Computed values

WC predicts that the (110) surface of L10 FeNi (space group P4/mmm) (5.2 Å film) has a magnetic moment of 1.78 μB/atom.